Computed values

According to HSE06, the Ag1 Al1 O2 (100) surface (No. 33) (film thickness 8.0 Å) has an E_vac − E_CBM of 3.9 eV.
At the LDA level, the (100) surface of In3Ga2P5 (I-4m2) (8.0 Å film) shows an E_vac − E_CBM of 4.2 eV.
According to LDA, a two-dimensional (2D) nanosheet of In8 S2 Se5 Te1 (remark: doubtful) has an E_vac − E_CBM of 4.6 eV.
At the HSE06 level, the (110) surface of KCuH2 (C2/m) (4.2 Å film) shows an E_vac − E_CBM of 1.4 eV.
According to PBEsol, the Ag1 Cl6 Cu1 Tl2 (100) surface (No. 139) (film thickness 6.9 Å) has an E_vac − E_CBM of 6.1 eV.
According to OFR2, the Ba1 Sn5 Te6 (010) surface (No. 12) (film thickness 13.6 Å) has an E_vac − E_CBM of 4.2 eV.
At the PBEsol level, the chalcopyrite CuGaSe2 (110) surface (film thickness 5.9 Å) shows an E_vac − E_CBM of 4.8 eV. Experimentally, CuGaSe2 (I-42d) has an electron affinity of 4 eV.
According to PBEsol, a neutral Se-on-Sn antisite (Se_Sn) (next to 5 S and 1 Se) in a sheet of S4 Se2 Sn3 (27-atom host supercell) has an E_vac − E_CBM of 5.1 eV.
At the r2SCAN level, the Hg3 Se2 Te2 Zn1 (11-20) surface (No. 160) (film thickness 4.4 Å) shows an E_vac − E_CBM of 3.8 eV.
At the HSE06 level, the Cl1 Eu1 F1 (100) surface (No. 129) (film thickness 8.0 Å) shows an E_vac − E_CBM of 1.3 eV.
According to optB88-vdW, a sheet of Tl2HfSe3 (P21/m) (2 layers) has an E_vac − E_CBM of 3.4 eV.
At the LDA level, the N6 Sr1 (010) surface (No. 70) (film thickness 11.5 Å) shows an E_vac − E_CBM of 2.5 eV.